According to GGA-PBEsol, Y2Lu2O (space group P4/mmm) has a phonon resistivity ρph perpendicular to c at T = 300 K of 51.69 μΩ cm, a phonon-limited resistivity along the c axis at 300 K of 55.88 μΩ cm, an EPC constant λ of 0.575 and a mean free path of electrons at 300 K of 2.677 nm.
At the r²SCAN level, ZnCd4S2Te3 (space group R3m) shows a calculated Eg^dir of 0.535 eV.
According to MACE-MPA-0 (machine-learned potential), Gd2Rh6BC (space group Fm-3m) has a vL (polycrystal) of 5.026 km s⁻¹, a polycrystalline transverse sound velocity of 2.510 km s⁻¹ and a Debye temperature from elastic wave velocities of 341.0 K.
According to r²SCAN, Mg2PN3 (space group Cmc21) (+1% uniaxial strain along [001], other dimensions held) has a frequency of the lowest Γ-point optical mode (negative values denote imaginary frequencies) of 237.7 cm^-1, a ⟨ε∞⟩ of 3.979 and a zero-frequency electronic refractive index (directional average) of 1.995.